Simulation summary

LiRh2As (Fm-3m), (110) surface, 6.2 Å film; DFT-LDA; workfunction 4.2 eV
Nb2CN (010) surface (Pmmn, No. 59), film thickness 8.8 Å; GGA-PBE; workfunction 3.3 eV
TiSi (titanium monosilicide) (Cmmm, No. 65), (010) facet, film thickness 12.3 Å; GGA-PBEsol; workfunction 3.6 eV
Au2AgSn (Cmcm), (001) surface, 9.9 Å film; DFT-LDA; workfunction 4.9 eV
Ba2ScCAs (11-20) surface (P-6m2, No. 187), film thickness 8.3 Å; GGA-PBE; workfunction 2.6 eV
GeCo (110) surface (Pm-3m, No. 221), film thickness 10.4 Å; GGA-PBE; workfunction 4.6 eV
CoNi2Si6 (I4/mmm), (100) surface, 3.8 Å film; r2SCAN meta-GGA; workfunction 4.5 eV
α-strontium disilicide (001) surface, film thickness 9.8 Å; HSE06 hybrid DFT; workfunction 3.8 eV